Ta<sub>3</sub>TeS (#63) by r2SCAN (remark: doubtful: it includes the strain energy of another functional's geometry) => energy of mixing from Ta3Te2 and Ta3S2 in the I4/mmm structure -22.65 meV/atom